Simulation summary

Q: What does transition-state theory on r2SCAN+rVV10 give for the reaction SiMe2(nBu)(NMe2) → SiC8H21N(H)* (in which the surface's O-H bond parts, with what it took from the surface in brackets; SiMe2(nBu)(NMe2) = butyl(dimethylamino)dimethylsilane) on amorphous SiO2 with 4.1 OH per nm² (1.45 nm² cell, gas at 10 Pa) (remark: this method missed its lab check on sticking probabilities; one patch of a glass that a learned potential made; the product can fall back, so it assumes a further step that takes 1 s; the saddle may be that of another motion; the slab has a lower form)?
A: The log10 of the net rate per site in s⁻¹, ignoring competing reactions (150 °C) is 0.2, the log10 of the net rate per site in s⁻¹, ignoring competing reactions (250 °C) is -2.9, the log10 of the net rate per site in s⁻¹, ignoring competing reactions (350 °C) is -5.1 and the log10 of the net rate per site in s⁻¹, ignoring competing reactions (450 °C) is -6.6.